Crystal  Symmetry  System  Theory  Remark  Net spin on the atom (in its Voronoi cell) [electrons]  Net s spin on the atom (in its PAW sphere) [electrons]  Net p spin on the atom (in its PAW sphere) [electrons]  Net d spin on the atom (in its PAW sphere) [electrons]
monoclinic HfO₂  P2₁/c  nearest-neighbor Liᵢ–Y_Hf pair, charge +1, spin 1/2, about C1 symmetry, nucleus: Hf with 7 O at 2.04 to 2.20 Å, 2.1 Å from the atom with the most spin  HSE06  a lower, rearranged state exists  -0.017  -0.001  -0.001  -0.017